Computed values

| compound | system | method | remark | result |
|---|---|---|---|---|
| non-crystalline SiOCN with 11 atom % H (represented by Si<sub>40</sub>O<sub>40</sub>N<sub>18</sub>C<sub>10</sub>H<sub>14</sub>) | reaction Si-N + HBr → Si-Br + H-N of one molecule with one Si-N bond, at one 1.78 Å bond picked as typical, with the attacked Si bonded to 1 O, 2 N and 1 C, and the leaving N to 3 Si at angles of 109° and 126° to the bond, in the product | r2SCAN+rVV10 | the glass is a bond-switching model; the attacked bond doesn't fully break | internuclear distance r between the attacked silicon and the leaving nitrogen 1.93 Å; interatomic distance from the attacked Si center to the Br of the reacting molecule 2.59 Å; interatomic distance between the reacting molecule's Br and the migrating H 2.77 Å; distance of the transferred hydrogen atom from the leaving nitrogen atom 1.05 Å |
| aqueous-phase oxidation of the Si-Si bond of SiF<sub>3</sub>-Si(GeH<sub>3</sub>)<sub>3</sub> (SiGe cluster model) by HO<sub>2</sub>⁻ | 3 further explicit waters, etchant at 1 mol/L, multistep oxidation | PBE0-D3(BJ)/SMD//B3LYP-D4 | this method missed its lab check; another path, with a much lower barrier, may be taken instead | activation free energy at 25 °C (largest rise from the reactants or any earlier minimum) 31.9 kJ mol⁻¹; per-bond log10 TST rate (rate in s⁻¹) for 1 M etchant at T = 25 °C 7.2 |
| bare Ir(111) | surface Ir atom (bonded to 9 Ir, and to N of the adsorbate; 0.1 Å above the adsorbate-free surface's top heavy atom; one of 2 alike) beside intact adsorbed Al(NMe2)3, coverage 0.98 per nm² | PBEsol ΔSCF on r2SCAN+rVV10 geometries | its lab check passed, but had no case like this | E<sub>B</sub>(Ir 4f7/2) (E<sub>F</sub> = 0, calibrated to one experimental line) 60.68 eV; Ir 4f7/2 relative binding energy (substrate line set to zero) -0.13 eV |
| amorphous InGaZnO_x (In/Ga/Zn molar ratio 10/1/1) | In atom (with a share of the trapped electrons; neighbours O at 2.19, 2.23, 2.27 and 2.29 Å; nearest metal In at 3.10 Å; 3.23 Å from the defect) at interstitial H (charge -1; as a hydroxyl; nearest metals In at 2.7 Å, In at 2.8 Å, Zn at 2.9 Å, In at 3.2 Å and In at 3.3 Å) | r2SCAN ΔSCF | not checked against measurements; a learned potential made the glass; it may ionize in a larger cell; metals trap two of the electrons, and in HSE06 such forms are almost never as stable as charge +1; without the cell's charged background, about 0.2 eV higher per unit of positive charge | In 3d XPS binding energy shift vs. the mean over In atoms in the defect-free film -0.39 eV |
| SiH<sub>2</sub>CH<sub>3</sub> on Si-terminated CoSi<sub>2</sub>(111) pre-covered with 3.4 EtCp nm⁻² | 1.49 nm² cell | optB88-vdW//rev-vdW-DF2 | the same calculation in rev-vdW-DF2 missed its lab check on clean surfaces; the layer has a lower arrangement that the search missed | formation energy taking CH<sub>4</sub>(g), SiH<sub>4</sub>(g) and H<sub>2</sub>(g) as reference states -0.25 eV |
| α-cristobalite SiO2(101) with 4.9 OCH3 per nm² | etch step (*O)3Si(OCH3) + H2O(g) → (*O)3Si(OH) + CH3OH(g) (H2O replacing OCH3), 1.63 nm² cell | HSE06-D3(BJ)//r2SCAN+rVV10 with a CCSD(T) cluster correction | r2SCAN+rVV10 missed its lab check on barriers | energy barrier from the adsorbed reactants to the transition state 1.67 eV; transition-state energy relative to the separated reactants 1.27 eV; energy barrier for the back reaction from the adsorbed product complex 1.44 eV |
| aqueous reaction in which HF breaks the Ge-Ge bond of the Ge model cluster Ge(GeH<sub>3</sub>)(OH)<sub>2</sub>-GeH<sub>3</sub> | 1 further explicit water, etchant at 1 mol/L, direct path with no adduct | ωB97M-V/SMD//B3LYP-D4 | this method missed its lab check | E<sub>el</sub>(reactant complex) − E<sub>el</sub>(separated reactants) -31.7 kJ mol⁻¹; electronic energy of the first transition state relative to the separated reactants (Ge-F forms, Ge-Ge breaks and H transfer) 124.3 kJ/mol; E<sub>el</sub>(INT, bond broken, new group on the center) − E<sub>el</sub>(separated reactants) 101.7 kJ mol⁻¹; electronic energy of the second saddle point (H transfer) relative to the separated-reactant asymptote 105.9 kJ mol⁻¹; E<sub>el</sub>(product complex) − E<sub>el</sub>(separated reactants) -47.2 kJ mol⁻¹ |
| bare rutile SnO2(110) | ordered monolayer of the amine C10H6F17N (R-NH2 → RNH2*, R = 1H,1H,2H,2H-perfluorodecyl), 3.11 molecules per nm², 2 per cell | rev-vdW-DF2 | sensitive to the slab's thickness | no. of gauche bonds in tails 0 per cell; mean number of adsorbate–substrate bonds 1 per molecule; bond length ⟨r(N_mol–Sn_surf)⟩ 2.29 Å |